Calculated properties

Formula; System; Theory; Remark; Energy released per atom when isolated adatoms aggregate into the cluster (positive if exothermic) [eV]
Co_4 cluster supported on bare rutile TiO₂(110); lowest form found, unreacted with the surface; HSE06+D3(BJ)//r2SCAN+rVV10; "the same calculation in r2SCAN+rVV10 missed its lab check; an atom lies within the surface; includes the cost of raising sunken adatoms to the surface; another search's cluster is lower in this method; the program warned about an electronic state; depends on the slab's thickness"; 0.20